Simulation summary

hybrid DFT (HSE06) gives a neutral vacancy on the Ni sublattice (VNi) (next to 5 Cu and 3 Ni) in orthorhombic Sc2Ni5Cu5 [Pmmm] (24 atoms per supercell, pure elements as reference) (remark: doubtful: it includes the strain energy of another functional's geometry) a formation energy of 0.95 eV.

hybrid DFT (HSE06) gives a neutral H interstitial (H_{i}) in hexagonal Y3InO [P63/mmc] (30 atoms per supercell, pure elements as reference) (remark: doubtful: it includes the strain energy of another functional's geometry) a formation energy of -1.04 eV.